Compound & Space group & Method & Volume per atom [Å3/atom] \\
\hline
KYZr2O6 & Amm2 & SevenNet-0 (machine-learned potential) & 14.7 \\